First-principles data

According to r²SCAN+rVV10 on rescaled r²SCAN geometries, Br trapped at a vacancy of Ru in Ru2Al3 (I4/mmm) (Br next to 4 Ru and 5 Al, one Al atom moved from its own site to a site of Ru) (remark: not checked against measurements; the small cell strains the interstitial, raising its energy) has an interstitial Br–vacancy binding energy without zero-point correction (positive = attractive) of 4.65 eV and an energy released when the vacancy captures an interstitial Br atom (positive if exothermic, with r²SCAN zero-point correction) of 4.66 eV.